Calculated properties

V2N (P-31m), rhenium impurity atoms dissolved, element-rich limits at μi = μi(pure element) or where a vacancy formation energy reaches zero, other compounds neglected by r2SCAN (remark: this method missed its lab check) → activation energy for V-vacancy-mediated diffusion at equilibrium under V-rich conditions, referenced to the most stable site 5.73 eV, equilibrium activation energy for diffusion by the V vacancy mechanism, relative to its most stable site (N-rich limit) 4.09 eV
VN (P-6m2), silver impurity atoms dissolved, element-rich limits at μi = μi(pure element) or where a vacancy formation energy reaches zero, other compounds neglected by optB86b-vdW on r²SCAN geometries (remark: the same calculation in r2SCAN missed its lab check; this route is in doubt) → activation energy for V-vacancy-mediated diffusion at equilibrium under V-rich conditions, referenced to the most stable site 7.03 eV, equilibrium activation energy for diffusion by the N vacancy mechanism, relative to its most stable site (V-rich limit) 5.75 eV, equilibrium activation energy for diffusion by the V vacancy mechanism, relative to its most stable site (N-rich limit) 4.30 eV, activation energy for N-vacancy-mediated diffusion at equilibrium under N-rich conditions, referenced to the most stable site 13.96 eV